## Ta-Mo compound Ta3Mo5 [Imm2, orthorhombic]
PET-OMAD-S (machine-learned potential) results
volume: 16 Å3/atom

## As1 P3 Pd2 Sr1 [Imm2, orthorhombic], +1.6% isotropic strain within the (010) plane
r2SCAN+SOC results
near-Fermi-level density of states (DOS, window half-width ≈ 0.2 eV): 0.204 states/eV per atom
energy relative to the unstrained structure: 5.475 meV atom⁻¹
mean in-plane stress (negative in compression): 2.564 GPa

## niobium vanadium oxide NbVO5 [P4/nmm, tetragonal]
PET-MAD-S 1.6 (machine-learned potential) results
stiffness matrix element C44: 41.62 GPa
Poisson's ratio νH in the Hill approximation: 0.252
longitudinal sound speed in the polycrystalline material: 5.868 km/s
S-wave velocity of the polycrystalline material: 3.377 km/s
θD from elastic constants: 468.5 K

## strontium calcium nitride SrCa2N2 [P-3m1, trigonal]
WC results
calculated band gap: 1.6 eV

## Y2ScAlO6 [C2/m]
GW (G₀W₀@HSE06) results
calculated minimum direct band gap: 6.526 eV

## Br3 Cs2 I3 Mo1 [P-3m1, trigonal], -2% isotropic strain within the (0001) plane
PET-OMat-S (machine-learned potential) results
energy relative to the unstrained structure: 2.585 meV atom⁻¹
mean in-plane stress (negative in compression): -0.518 GPa

## hafnium indium nitride Hf2InN [R-3m, rhombohedral], +1% uniaxial deformation along [11-20]
WC results
remark: doubtful
avg. Fermi velocity vF: 4.433 10⁵ m/s

## ordered In0.4Ga0.6As0.6Sb0.4 [R3m, rhombohedral], +1.5% uniaxial deformation along [0001]
PET-OMat-S+D3(BJ) (machine-learned potential) results
volume: 28 Å3/atom

## potassium neptunium telluride KNp2Te6 [Immm, orthorhombic], +2% isotropic strain within the (001) plane
PBEsol results
remark: doubtful: the k-mesh, or the interpolation on it, may be too coarse
largest on-site spin moment: 3.441 μB

## tungsten phosphide WP [I41md, tetragonal]
r²SCAN results
near-Fermi-level density of states (DOS, window half-width ≈ 0.2 eV): 0.506 states/eV per atom
avg. Fermi velocity vF: 4.972 10⁵ m/s
relative energy E_rel (reference: Pnma structure): 12.16 meV atom⁻¹

## strontium copper oxide Sr2Cu3O5 [Cmmm, orthorhombic], -1% isotropic strain within the (010) plane
r²SCAN results
calculated band gap: 0.0 eV

## Ni2CuAl5 [Imm2]
SevenNet-l3i5 (machine-learned potential) results
volume: 13 Å3/atom